Computed values

[HSE06+D3] monoclinic Cs₆GaSb₃ (P2₁/m): calculated band gap = 1.42 eV
[DD-r2SCANH with spin-orbit coupling] monoclinic Al₂Ge₂O₇ (C2/c): calculated band gap = 7.67 eV
[DD-r2SCANH with spin-orbit coupling] CdBeTe2 (P-4m2): calculated band gap = 2.38 eV
[DD-r2SCANH with spin-orbit coupling] Zn2Ga10SiAs2Te13 (P1): calculated band gap = 1.39 eV
[hybrid DFT (HSE06)] rhombohedral RbBaTiNbO₆ (R3m): calculated band gap = 3.92 eV
[HSEsol] orthorhombic CsSmSiS₄ (P2₁2₁2₁) (remark: 4f levels left out): calculated band gap = 3.76 eV
[DFT (r2SCAN)] orthorhombic Ca₂TaNbO₄F₂ (Pbcm): calculated band gap = 1.95 eV
[PBE0] HfO2 (Pc): calculated band gap = 6.69 eV [experiment: HfO2 (monoclinic, P21/c): band gap 5.7 eV]